When the reaction O-H* + Ru(tmm)(CO)3 → O-Ru(CO)3(tmm·H)* (Ru(tmm)(CO)3 = tricarbonyl(trimethylenemethane)ruthenium) at a full inhibitor layer of butyl(dimethylamino)dimethylsilane (bound by SiMe2(nBu)(NMe2) + H* → SiC6H15* + C2H7N; 2.1 per nm²), less one molecule per cell, on amorphous SiO2 surface bearing 4.1 OH groups per nm² (surface cell area 1.45 nm²) is calculated with r²SCAN+rVV10 (remark: not checked against measurements; from a constrained structure, not a true saddle; one patch of a glass that a learned potential made; the slab has a lower form), the transition-state energy (relative to the separated reactants) is 0.65 eV, the activation barrier (from the adsorbed state) is 1.33 eV and the shift of the transition-state energy by the inhibitor (inhibited less uninhibited surface, each at its best site) is 0.48 eV.
When the reaction Ru(tmm)(CO)3 → Ru(tmm)(CO)2* + CO (Ru(tmm)(CO)3 = tricarbonyl(trimethylenemethane)ruthenium) at a full inhibitor layer of acetic acid (bound by AcOH + OH* → C2H3O2* + H2O; 3.9 per nm²), less one molecule per cell, on amorphous Ta2O5 surface bearing 4.7 OH groups per nm² (surface cell area 1.27 nm²) is calculated with HSE06-D3(BJ)//r²SCAN+rVV10 (remark: not checked against measurements; from a constrained structure, not a true saddle; one patch of a glass that a learned potential made; the slab has a lower form), the transition-state energy (relative to the separated reactants) is 0.77 eV, the activation barrier (from the adsorbed state) is 2.03 eV and the shift of the transition-state energy by the inhibitor (inhibited less uninhibited surface, each at its best site) is 0.13 eV.